TlHgF3 (Cmcm, orthorhombic) by r2SCAN meta-GGA -> net spin moment 0.00 Bohr magnetons per atom
LaFe4P2 (P42/mnm, tetragonal) by r2SCAN meta-GGA -> density ρ 6.73 g/cm3, signed distance to the hull of all other phases (positive above) 109 meV per atom, crystal binding energy relative to isolated atoms 4.76 eV per atom, DOS(E_F) 0.49 per eV per atom
MgZr5V4F30 (P-1, triclinic) by r²SCAN+U -> bulk modulus B_0 7 GPa
LuCoSi2 (Cmcm, orthorhombic) by r2SCAN meta-GGA -> E_f -0.70 eV per atom
NaCrO4 (Cmcm) by r2SCAN meta-GGA -> density ρ 2.39 g/cm3, signed distance to the hull of all other phases (positive above) 240 meV per atom, crystal binding energy relative to isolated atoms 4.21 eV per atom
Rb2AgTaS4 (Fddd) by HSE06 hybrid DFT -> theoretical E_g^dir 3.55 eV, density ρ 3.91 g/cm3
MnSbF5 (P-1, triclinic) by r²SCAN+rVV10 -> maximum local moment m_max 4.22 μB, saturation magnetization 0.00 T, energetic preference for ferromagnetism over the lowest-lying alternative ordering -7 meV per magnetic atom
Ba6NiZnSn (Immm, orthorhombic) by r2SCAN meta-GGA -> density ρ 4.71 g/cm3, crystal binding energy relative to isolated atoms 2.62 eV per atom, DOS(E_F) 0.66 per eV per atom
K5Na3Pt4As8 (Amm2, orthorhombic) by r²SCAN+rVV10 -> E_f -0.55 eV per atom
SmLuP2 (R-3m, rhombohedral) by r2SCAN meta-GGA -> bulk modulus B_0 90 GPa
CoTi2O4 (C2/m) by r²SCAN+U -> net spin moment 0.14 Bohr magnetons per atom
NbN (F-43m, cubic) by r2SCAN meta-GGA -> E_f -1.15 eV per atom; vs lab value: NbN (phase not stated): formation enthalpy -59 kcal/mol (298 K)